Calculated properties

DFT-r2SCAN run on (001) CrRh₂ surface [I4₁/amd, No. 141], film thickness 11.3 Å (remark: doubtful) finished: density of states within about 0.2 eV of the Fermi level = 1.025 states/eV per atom, spin polarisation near the Fermi level = 33.11 %, largest spin moment on one atom = 3.394 μB
MS-PBEl run on Be2Re, (10-10) film, about 11 Å thick, with Hf for the outermost Be finished: density of states within about 0.2 eV of the Fermi level = 0.485 states/eV per atom
DFT-r2SCAN run on Pt₃Zn₂, film with its surfaces parallel to the (0001) planes, around 11 Å thick, {111} surface in the parent cubic setting, substitutional Rh on the outermost Pt sites finished: density of states within about 0.2 eV of the Fermi level = 0.839 states/eV per atom
DFT-r2SCAN run on Pd2Zn3Al2 [C2/m], (001) surface, 12.6 Å film finished: density of states within about 0.2 eV of the Fermi level = 0.347 states/eV per atom
DFT-r2SCAN run on (11-20) La₂YSc surface [R3m, No. 160], film thickness 3.5 Å finished: density of states within about 0.2 eV of the Fermi level = 2.205 states/eV per atom
r2SCAN+rVV10 run on (0001) Co₂GaGe₂ surface [P-3m1, No. 164], film thickness 4.7 Å finished: density of states within about 0.2 eV of the Fermi level = 0.679 states/eV per atom
DFT-HSE06 run on (11-20) BaRhPd₂Ga₄ surface [R-3m, No. 166], film thickness 8.5 Å finished: density of states within about 0.2 eV of the Fermi level = 0.336 states/eV per atom
DFT-r2SCAN run on (110) SrCa₂Au surface [P4mm, No. 99], film thickness 8.0 Å finished: density of states within about 0.2 eV of the Fermi level = 0.903 states/eV per atom
DFT-PBEsol run on (010) FeCo₃Pd₃ surface [Imm2, No. 44], film thickness 3.5 Å finished: density of states within about 0.2 eV of the Fermi level = 1.224 states/eV per atom, spin polarisation near the Fermi level = -67.57 %, largest spin moment on one atom = 2.961 μB
DFT-HSE06 run on (110) CaScSe₂ surface [P4/mmm, No. 123], film thickness 8.4 Å finished: density of states within about 0.2 eV of the Fermi level = 0.260 states/eV per atom
rVV10 run on Ni₅AlSe₂ [I4/mmm, No. 139], isolated sheet, thickness of 2 layers finished: density of states within about 0.2 eV of the Fermi level = 0.519 states/eV per atom
BEEF-vdW run on Rh₅Cu [C2/m, No. 12] finished: density of states within about 0.2 eV of the Fermi level = 1.613 states/eV per atom
DFT-r2SCAN run on (001) PtPd₈Sn₂ surface [Immm, No. 71], film thickness 5.9 Å (remark: doubtful) finished: density of states within about 0.2 eV of the Fermi level = 0.718 states/eV per atom
r2SCAN+SOC run on SrCaAuAl [Amm2], (010) surface, 8.7 Å film finished: density of states within about 0.2 eV of the Fermi level = 0.748 states/eV per atom
DFT-HSE06 run on Sr2MgZn, (110) film, about 8 Å thick, with In for the outermost Mg (remark: doubtful) finished: density of states within about 0.2 eV of the Fermi level = 0.739 states/eV per atom
r2SCAN+rVV10 run on CaZn₂GaAl [Imm2, No. 44] finished: density of states within about 0.2 eV of the Fermi level = 0.338 states/eV per atom
DFT-HSE06 run on (10-10) SnAs surface [P6₃/mmc, No. 194], film thickness 13.7 Å finished: density of states within about 0.2 eV of the Fermi level = 0.272 states/eV per atom
HISS run on Zr₂Co₂Sn, film with its surfaces parallel to the (100) planes, ca. 11 Å thick, in the ordered crystal's own setting, outermost Co sites occupied by Ir finished: density of states within about 0.2 eV of the Fermi level = 0.501 states/eV per atom
HISS run on CaRh2GaSi [P4/nmm] finished: density of states within about 0.2 eV of the Fermi level = 0.242 states/eV per atom
DFT-r2SCAN run on CaSn₂, film with its surfaces parallel to the (10-10) planes, roughly 12 Å in thickness, outermost Sn sites occupied by Ge finished: density of states within about 0.2 eV of the Fermi level = 0.512 states/eV per atom
DFT-PBEsol run on Fe5Rh, (100) film, about 13 Å thick, with Os for the outermost Fe finished: density of states within about 0.2 eV of the Fermi level = 1.052 states/eV per atom, spin polarisation near the Fermi level = 4.61 %, largest spin moment on one atom = 2.606 μB
DFT-PBEsol run on (010) Bi₂InSbTe₆ surface [Imm2, No. 44], film thickness 9.5 Å finished: density of states within about 0.2 eV of the Fermi level = 0.588 states/eV per atom
DFT-r2SCAN run on La₃RuIn, film with its surfaces parallel to the (10-10) planes, ca. 13 Å thick, in the ordered crystal's own setting, outermost La sites occupied by Lu finished: density of states within about 0.2 eV of the Fermi level = 0.720 states/eV per atom
optB86b-vdW run on Nb2Al3 [C2/m], (100) surface, 10.4 Å film finished: density of states within about 0.2 eV of the Fermi level = 0.552 states/eV per atom